clean (100) surface of TiN, MoO2Cl2 adsorbed on a full inhibitor layer of pivalic acid (bound by tBuCOOH → C5H9O2* + ½ H2; 3.9 per nm²), 1.78 nm² supercell by r2SCAN+rVV10 (remark: not checked against measurements; the adsorbed precursor is ionized, so this holds only at about one per cell; the reference layer relaxed to a lower form) -> molecular adsorption energy (negative if bound) -0.66 eV
hydroxylated m-ZrO2(-111) with 4.5 × 10¹⁴ bridging OH/cm², tetrakis(dimethylamido)zirconium adsorbed on a full inhibitor layer of (dimethylamino)trimethylsilane (bound by SiMe3(NMe2) + H* → SiC3H9* + C2H7N; 3.0 per nm²), 1.33 nm² supercell by rev-vdW-DF2//r2SCAN+rVV10 (remark: not checked against measurements) -> molecular adsorption energy (negative if bound) -0.63 eV
bare TiSi2 (C54) (001), HfCl4 adsorbed on a full inhibitor layer of trimethoxy(propyl)silane (bound by Si(nPr)(OMe)3 → SiC5H13O2* + CH3O*; 1.3 per nm²), 1.57 nm² supercell by r2SCAN+rVV10 (remark: not checked against measurements; the slab has a lower form) -> molecular adsorption energy (negative if bound) -1.35 eV
clean molybdenum (110) surface, tricarbonyl(cycloheptatriene)molybdenum adsorbed on a full inhibitor layer of acetylacetone (enol) (bound by Hacac → C5H7O2* + ½ H2; 3.3 per nm²), 1.54 nm² supercell by r2SCAN+rVV10 (remark: not checked against measurements) -> molecular adsorption energy (negative if bound) -0.68 eV